{"compound": "C15 Ir₂Sc", "method": "LDA", "DOS near EF (about ±0.4 eV) [states/eV per atom]": 0.805}
{"compound": "Ca2InGaN2", "space_group": "P4mm", "method": "PBEsol", "remark": "doubtful", "DOS near EF (about ±0.4 eV) [states/eV per atom]": 0.125}
{"compound": "ordered YIr₂Ge₀.₅Si₁.₅", "space_group": "P4̄m2", "system": "neutral B interstitial, periodic cell with 30 atoms", "method": "r²SCAN+SOC", "DOS near EF (about ±0.4 eV) [states/eV per atom]": 0.370}
{"compound": "TaMnPt2", "space_group": "P4/mmm", "method": "r2SCAN", "remark": "doubtful: the average over energy may be far from the value at the Fermi level itself, and can even change the other way", "DOS near EF (about ±0.4 eV) [states/eV per atom]": 0.390, "DOS spin polarization near EF [%]": -38.38}
{"compound": "Al₂Co₃Fe", "space_group": "P4/mmm", "system": "Ni-for-Co substitution (8-fold site), substituted fraction x = 1/12", "method": "HSEsol", "remark": "doubtful: the cells may be in different spin or electronic states, so their differences needn't come from the stated change", "DOS near EF (about ±0.4 eV) [states/eV per atom]": 0.230, "DOS spin polarization near EF [%]": 16.93, "net spin magnetisation per cell [μB]": 24.16}
{"compound": "Ba2ScHfO6", "space_group": "Fm-3m", "system": "neutral Ba vacancy, 30-atom cell", "method": "PBEsol", "DOS near EF (about ±0.4 eV) [states/eV per atom]": 0.880}
{"compound": "GaMg₂Rh", "space_group": "P6₃/mmc", "system": "Si-for-Ga substitution, substituted fraction x = 1/8", "method": "GAM", "DOS near EF (about ±0.4 eV) [states/eV per atom]": 0.478}
{"compound": "Ag₅Al₆AuSc₆", "space_group": "P3", "method": "rMS-RPBEl", "DOS near EF (about ±0.4 eV) [states/eV per atom]": 0.426}
{"compound": "Pt5Pd2Zn", "space_group": "Pbam", "system": "Fe substituting for Pd, 1 in 8", "method": "PBEsol", "DOS near EF (about ±0.4 eV) [states/eV per atom]": 1.021, "DOS spin polarization near EF [%]": -0.66, "net spin magnetisation per cell [μB]": 4.563, "largest local spin magnetic moment μ_spin [μB]": 3.200}
{"compound": "BBaPd₄", "space_group": "Pnma", "system": "neutral Pd interstitial, periodic cell with 24 atoms", "method": "PBEsol", "DOS near EF (about ±0.4 eV) [states/eV per atom]": 0.296}
{"compound": "Pd₃Ti₅V", "space_group": "Fmm2", "method": "r2SCAN", "DOS near EF (about ±0.4 eV) [states/eV per atom]": 0.860, "mixing enthalpy with respect to I4/mmm Ti₂Pd and I4/mmm V₂Pd [meV/atom]": 6.996}
{"compound": "ordered W₀.₇₅Mo₀.₂₅", "space_group": "C2/m", "method": "LDA", "DOS near EF (about ±0.4 eV) [states/eV per atom]": 0.536}
{"compound": "GaPt₁₂Sn₃", "space_group": "P4/mmm", "system": "Au-for-Pt substitution (site 2 of 5), substituted fraction x = 1/24", "method": "rev-vdW-DF2", "DOS near EF (about ±0.4 eV) [states/eV per atom]": 0.351}
{"compound": "LaSeSrTe", "space_group": "R3m", "system": "neutral Te vacancy defect, periodic cell with 28 atoms", "method": "r2SCAN", "DOS near EF (about ±0.4 eV) [states/eV per atom]": 0.524}
{"compound": "BaMg₂PtSi", "space_group": "I4mm", "system": "neutral Pt vacancy defect, periodic cell with 25 atoms", "method": "HSE06", "remark": "doubtful: the average over energy may be far from the value at the Fermi level itself, and can even change the other way", "DOS near EF (about ±0.4 eV) [states/eV per atom]": 0.344}
{"compound": "Ag₆Sn₂Zn", "space_group": "Immm", "system": "neutral antisite Zn on the Ag sublattice (11-fold site), periodic cell with 27 atoms", "method": "HSE06", "DOS near EF (about ±0.4 eV) [states/eV per atom]": 0.265}